DFT results

formula, system, functional, remark, result
amorphous InGaZnO4 (cooled at 3 K/ps), "Ga atom (bonded to 4 O at 1.81 to 1.92 Å), defect-free, quenched sample 3", r2SCAN with semicore states, such values missed their lab check; a learned potential made the glass, C_Q (e²qQ/h) of ⁷¹Ga 18.1 MHz
amorphous-phase Ga2O3, "Ga atom (bonded to 5 O; 2.41 Å from the defect) at interstitial H (charge -1; as a hydroxyl; nearest metals Ga at 2.4 Å, Ga at 2.4 Å, Ga at 2.8 Å, Ga at 3.2 Å and Ga at 3.4 Å)", LAK on r2SCAN geometries, "such values missed their lab check; a learned potential made the glass; metals trap two of the electrons, and in HSE06 such forms are almost never as stable as charge +1; includes a lasting rearrangement of the glass", C_Q (e²qQ/h) of ⁷¹Ga 5.8 MHz
amorphous phase of In-Ga-Zn-O with 1:3:6 cation stoichiometry, "Ga atom (bonded to 4 O; to 5 O without the defect; 1.84 Å from the defect) at an O vacancy (charge +2; the missing O was bonded to 1 Ga and 2 Zn; nearest metals Ga at 1.8 Å, Zn at 2.6 Å, Zn at 3.0 Å, Zn at 3.3 Å and Zn at 3.5 Å)", HSE06 on r2SCAN geometries, such values missed their lab check; a learned potential made the glass; includes a lasting rearrangement of the glass, C_Q (e²qQ/h) of ⁷¹Ga -13.0 MHz
a-In-Ga-O (cation ratio In:Ga = 1:1), "Ga atom (bonded to 4 O at 1.82 to 1.84 Å), defect-free, quenched sample 4", r2SCAN with semicore states, "such values missed their lab check; a learned potential made the glass; the sign means little, as η is near 1", C_Q (e²qQ/h) of ⁷¹Ga 5.6 MHz
amorphous phase of In-Ga-Zn-O with 1:3:2 cation stoichiometry, "Ga atom (bonded to 4 O at 1.86 to 1.90 Å), defect-free, quenched sample 2", HSE06 on r2SCAN geometries, such values missed their lab check; a learned potential made the glass, C_Q (e²qQ/h) of ⁷¹Ga -17.6 MHz
amorphous phase of In-Ga-Zn-O with 2:2:1 cation stoichiometry, "Ga atom (bonded to 4 O; 3.11 Å from the defect) at interstitial H (charge -1; as H on metal; nearest metals Zn at 1.8 Å, In at 1.8 Å, Ga at 2.5 Å, Ga at 3.1 Å and In at 3.2 Å)", HSE06 on r2SCAN geometries, such values missed their lab check; a learned potential made the glass; usually not the lowest form at this charge, C_Q (e²qQ/h) of ⁷¹Ga 27.9 MHz
a-In-Ga-O (cation ratio In:Ga = 1:2), "Ga atom (bonded to 5 O at 1.87 to 2.10 Å), defect-free, quenched sample 1", HSE06 on r2SCAN geometries, such values missed their lab check; a learned potential made the glass, C_Q (e²qQ/h) of ⁷¹Ga -24.0 MHz
a-Ga-Zn-O (cation ratio Ga:Zn = 1:2), "Ga atom (bonded to 4 O; 3.35 Å from the defect) at interstitial H (charge -1; as a hydroxyl; nearest metals Ga at 2.4 Å, Zn at 2.5 Å, Zn at 2.5 Å, Zn at 2.6 Å and Zn at 3.0 Å)", LAK on r2SCAN geometries, "such values missed their lab check; a learned potential made the glass; it may ionize in a larger cell; metals trap two of the electrons, and in HSE06 such forms are almost never as stable as charge +1; the sign means little, as η is near 1", C_Q (e²qQ/h) of ⁷¹Ga -11.7 MHz
a-Ga-Zn-O (cation ratio Ga:Zn = 5:1), "Ga atom (with a share of the trapped electrons; neighbours O at 1.89, 1.90, 1.95 and 2.10 Å; nearest metal Ga at 2.38 Å; 1.45 Å from the defect) at an O vacancy holding one H (charge -1; as H on metal; the missing O was bonded to 2 Ga and 2 Zn; nearest metals Ga at 1.4 Å, Ga at 1.7 Å, Ga at 2.1 Å, Ga at 3.0 Å and Ga at 3.6 Å)", DFT (r2SCAN), "such values missed their lab check; a learned potential made the glass; metals trap two of the electrons, and in HSE06 such forms are almost never as stable as charge +1; the sign means little, as η is near 1", C_Q (e²qQ/h) of ⁷¹Ga -12.6 MHz; EFG tensor asymmetry 0.93
amorphous In-Ga-Zn oxide (In:Ga:Zn = 1:4:1), "Ga atom (neighbours O at 1.84, 1.85, 1.98 and 2.28 Å; H at 1.60 Å; nearest metal Ga at 3.03 Å; 1.6 Å from the defect) at an O vacancy holding one H (charge +1; as H on metal; the missing O was bonded to 3 Ga; nearest metals Ga at 1.8 Å, Ga at 2.0 Å, Ga at 2.2 Å, Ga at 3.1 Å and Zn at 3.1 Å)", LAK on r2SCAN geometries, such values missed their lab check; a learned potential made the glass, C_Q (e²qQ/h) of ⁷¹Ga -21.8 MHz; EFG tensor asymmetry 0.83
a-In-Ga-O (cation ratio In:Ga = 1:5), "Ga atom (bonded to 4 O; 3.62 Å from the defect) at an O vacancy holding one H (charge -1; as H on metal; the missing O was bonded to 1 In and 2 Ga; nearest metals Ga at 1.9 Å, In at 2.0 Å, Ga at 2.4 Å, Ga at 3.4 Å and Ga at 3.6 Å)", DFT (r2SCAN), "such values missed their lab check; a learned potential made the glass; metals trap two of the electrons, and in HSE06 such forms are almost never as stable as charge +1; the sign means little, as η is near 1", C_Q (e²qQ/h) of ⁷¹Ga 18.8 MHz; EFG tensor asymmetry 0.99